NaCl-type lanthanum monoxide by anisotropic Eliashberg theory in r²SCAN -> r2SCAN superconducting critical temperature from the anisotropic Eliashberg equations 12.5 K